First-principles data

Calculations on ClO2 [Pbca] with r2SCAN+D4 yield a magnetic moment of 0.0 Bohr magnetons per atom.
Calculations on KCrSe [P4/nmm] with r2SCAN+rVV10 yield a crystal density of 3.90 g cm⁻³, a formation energy with respect to competing phases of 189 meV atom⁻¹, an atomization energy per atom of 3.20 eV/atom and a N(E_F) of 0.04 per eV per atom.
With r²SCAN, we obtain for tetragonal Zr2Pt [I4/mcm] a magnetic moment of 0.0 Bohr magnetons per atom.
With r²SCAN, we obtain for monoclinic Lu2HfRe5Al [C2] an atomic volume of 18 Å^3/atom.
Calculations on tetragonal BaFeCu5Sb2 [P4/mmm] with r2SCAN+rVV10 yield a magnetic moment of 0.0 Bohr magnetons per atom.
Calculations on YCu3Co4O12 [Im-3] with r2SCAN+U yield an atomic volume of 9 Å^3/atom.
Calculations on tetragonal Ti2OsCu2 [I4/mmm] with GGA-PBE yield an atomic volume of 14 Å^3/atom.
Calculations on hexagonal Gd2Re3Ru [P63/mmc] with r²SCAN yield a magnetic moment of 2.3 Bohr magnetons per atom.
Calculations on tetragonal KRu2As2 [I4/mmm] with r2SCAN+rVV10 yield a modulus of rigidity of 25 GPa and an E-modulus of 64 GPa.
With HSE, we obtain for rhombohedral SmFeO3 [R3c] (remark: 4f levels left out) a calculated bandgap of 3.9 eV. When SmFeO3 (Pnma) is measured, the optical gap is 2.06 eV.
With r²SCAN, we obtain for tetragonal AgPbF6 [P42/m] a crystal density of 7.14 g cm⁻³, a formation energy with respect to competing phases of 19 meV atom⁻¹ and an atomization energy per atom of 3.13 eV/atom.
With r2SCAN+U, we obtain for Ba3VO5 [I4/mcm] a crystal density of 5.74 g cm⁻³ and a formation energy with respect to competing phases of -12 meV atom⁻¹.
With r2SCAN+rVV10, we obtain for 2H-LiNbS2 [P63/mmc] a formation energy of -1.5 eV/atom.
With HSE, we obtain for Ba2HfTiO6 [Fm-3m] a calculated smallest direct gap of 3.99 eV.
With r2SCAN+rVV10, we obtain for monoclinic K2LaBiSe4 [P2/m] a magnetic moment of 0.0 Bohr magnetons per atom.
With r2SCAN+rVV10, we obtain for CsNb4Br11 [Pmma] a crystal density of 5.30 g cm⁻³, a formation energy with respect to competing phases of -6 meV atom⁻¹ and an atomization energy per atom of 3.99 eV/atom.